* reaction Ni(CH2CHCH2)(Cp)* → Ni(CH2CHCH)(Cp)* + H* on Al/Ni-terminated NiAl(110) precovered with 3.0 (Cp) per nm², surface cell area 1.64 nm²: optB88-vdW//rev-vdW-DF2 (remark: the same calculation in rev-vdW-DF2 missed its lab check on clean surfaces' barriers; the barrier may be too high, as the path starts above the reactants' lowest state; the clean surface was searched harder than the layer; the clean surface's cell may differ in width) change in transition-state energy from the clean surface, with both energies relative to the gas 0.57 eV
* reaction Rh(EtCp)(chd)* + O* → Rh(cyclo[C(CHCH3)CHCHCHCH])(chd)* + OH* on Rh(211) precovered with 7.9 O per nm², 1.78 nm² cell, chd: 1,3-cyclohexadiene: rev-vdW-DF2 (remark: this method missed its lab check on clean surfaces' barriers; the layer rearranges into a higher form than its reference, and a lower one may exist; the clean surface's cell may differ in width; it binds differently on the clean surface) change in transition-state energy from the clean surface, with both energies relative to the gas 1.70 eV
* reaction Sc(N(CH3)2)3* → Sc(N(CH3)2)2* + N(CH3)2* on Al/Sc-terminated Al3Sc(111) precovered with 5.4 C2H5 per nm², surface cell area 2.03 nm²: RPBE//rev-vdW-DF2 (remark: the layer rearranges into a higher form than its reference, and a lower one may exist; it binds differently on the clean surface) change in transition-state energy from the clean surface, with both energies relative to the gas 3.42 eV
* surface reaction H$_{2}$O(ad) → OH(ad) + H(ad) on ethylbenzene-modified Mo(321) (1.2 molecules nm⁻²), 1.67 nm² cell, PhEt: ethylbenzene: RPBE//rev-vdW-DF2 (remark: the clean surface's cell may differ in width) change in transition-state energy from the clean surface, with both energies relative to the gas 0.24 eV